Simulation summary

| crystal | space group | system | method | computed widest gap near the Fermi level [eV] | computed gap between filled and empty levels [eV] |
|---|---|---|---|---|---|
| trigonal HfSnS₃Se | P3m1, #156 | Nb_Hf center, 1 in 4 | r2SCAN+rVV10 | 0.250 | 0.000 |